First-principles data

At the PBE level, Ba2ScTaO6 (P4/mmm) (+1% biaxial strain in the (110) plane) shows a lowest Γ-point phonon frequency excluding acoustic modes (imaginary reported as negative) of -133.2 cm^-1.